{"formula": "C4H7AsO2S2", "sg": "P2_12_12_1", "xc": "r²SCAN, static, by perturbation theory", "static powder d_eff [pm/V]": 2.13, "maximum co-polarised NLO coefficient d in the static limit [pm/V]": 2.91}
{"formula": "As16S17", "sg": "P2", "xc": "r²SCAN, static, by perturbation theory", "static powder d_eff [pm/V]": 10.01, "maximum co-polarised NLO coefficient d in the static limit [pm/V]": 16.76}